Computed values

r²SCAN gives VCoB3 (Cmcm) (remark: the magnetic order is undecided) a largest atomic moment of 0.24 μB, a magnetisation of 0.07 T, a size of the spin polarisation at Fermi level of 33 % and a lead of parallel spins over the best other order of 0.0 meV per magnetic atom.